| compound | space group | theory | remark | mixing enthalpy with respect to P1 CoPtSe<sub>4</sub> and P1 NiPtSe<sub>4</sub> [meV atom⁻¹] |
|---|---|---|---|---|
| CoNiPt2Se8 | P1 | HSE06 | doubtful: it includes the strain energy of another functional's geometry | -17.24 |